PbGeF8 (space group P42/m)
functional: r2SCAN meta-GGA
ΔE for F2 release: 1.46 eV per molecule
first-stage gravimetric F2 release capacity: 8.8 %